Calculated properties

formula, symmetry, functional, result
AgAs₂O₆, C2/m, r2SCAN shifted to the HSE06 gap, RI (long-wavelength limit) 2.50; ion-clamped dielectric constant 6.23; optical constant n at 589 nm 4.01; long-wavelength birefringence 0.814; 589 nm birefringence 2.481; threshold energy for direct absorption of 1 per micrometer 2.01 eV
AuNbTa₂, P4/mmm, r²SCAN, V_zz(Ta) 8.06 ×10²¹ V/m²; EFG asymmetry parameter η at the Ta site 0.00; absolute value of eQV_zz/h at the tantalum nucleus 618 MHz; Ta NQR frequency ν_NQR (highest line) 132 MHz; V_zz(Nb) 8.50 ×10²¹ V/m²; EFG asymmetry parameter η at the Nb site 0.00
Co₃NiTi₂, R3̄m, r²SCAN, average Bader volume of Ti 10.4 Å³; average Bader volume of Co 13.4 Å³; average Bader volume of Ni 13.8 Å³
TaPtGe, Pnma, r²SCAN, absolute value of eQV_zz/h at the germanium nucleus 8.04 MHz; Ge NQR frequency ν_NQR (highest line) 1.34 MHz